r2SCAN predicts that SrLu2Pd3 (space group P4/mmm) has a density of 9.62 g/cm³, an energy above competing phases of 13 meV/atom, a cohesive energy of 4.62 eV/atom and a states at Fermi level of 0.54 per eV per atom.